Calculated properties

crystal  system  functional  remark  XPS chemical shift of Al 2p3/2 from the substrate component [eV]  initial-state contribution to the Al 2p3/2 core-level shift relative to the substrate peak [eV]  final-state contribution to the Al 2p3/2 core-level shift relative to the substrate peak [eV]
clean RuAl(110)  surface Al atom (bonded to 6 Ru and 4 Al, and to C of the adsorbate; level with the adsorbate-free surface's top heavy atom) beside reacted Pt(MeCp)Me3 (split into C8H12Pt (on Al and Ru), CH3 (on Al and Ru) and H (on Ru)), at a coverage of 1.00/nm²  r2SCAN ΔSCF on r2SCAN+rVV10 geometries  its lab check passed, but had no case like this; other products may be lower  0.60  0.69  -0.09